| crystal | space group | theory | calculated Eg [eV] |
|---|---|---|---|
| TaRu₃ | Pm3̄m | MS-PBEl | 0.00 |